First-principles data

Task: estimate the r2SCAN+rVV10 result for a surface Al atom (bonded to 6 Ru and 2 Al, and to N and Si of the adsorbate; 0.2 Å above the adsorbate-free surface's top heavy atom) beside reacted SiH2(NMe2)2 (split into C4H12N2Si (on Al and Ru) and 2 × H (on Ru)) on clean (110)-oriented RuAl surface (areal coverage of 1.00 per square nanometer) (remark: other products may be lower).
Answer: minimum Al–Ru bond length 2.57 Å, largest bonded Al–Ru distance 2.67 Å, length of the Al–Al bond 2.99 Å, surface–adsorbate Al–N bond length 2.18 Å and surface–adsorbate Al–Si bond length 2.62 Å